Q: What does r2SCAN+rVV10 give for Si(110), with one H on each top Si atom, after adsorbing 0.8 HF per nm² (1.25 nm² cell) (remark: a rebuilt layer, which a real surface needn't reach)?
A: The ⟨q_Bader⟩, added H, CN_Si = 1 is -0.68 e and the d(H-Si), mean for added H bonded to 1 Si is 1.500 Å.

Q: What does r2SCAN+rVV10 give for 7.6 HCl/nm² adsorbed on hydroxylated monoclinic HfO2(001) with an initial bridging-OH coverage of 7.6 nm⁻² (1.05 nm² cell)?
A: The ⟨q_Bader⟩, added H, CN_O = 1 is 0.63 e and the d(H-O), mean for added H bonded to 1 O is 0.969 Å.